When an O atom (neighbours Ga at 1.86 Å (which has 4 O), Ga at 1.87 Å (3 O), Ga at 2.04 Å (4 O); 2.04 Å from the defect) at an O vacancy holding one H (charge 0; as H on metal; the missing O was bonded to 2 Ga and 1 Zn; nearest metals Ga at 1.7 Å, Zn at 2.0 Å, Ga at 2.3 Å, Zn at 3.0 Å and Zn at 3.4 Å) in InGaZnO4 (amorphous, low density, 5.24 g/cm³) is calculated with r2SCAN (remark: not checked against measurements; a learned potential made the glass; it may ionize in a larger cell; this form is never the stable one in HSE06), the isotropic ¹⁷O hyperfine coupling is -50.9 MHz, the principal ¹⁷O hyperfine value (smallest in size) is -38.1 MHz, the principal ¹⁷O hyperfine value (middle in size) is -38.4 MHz and the principal ¹⁷O hyperfine value (largest in size) is -76.4 MHz.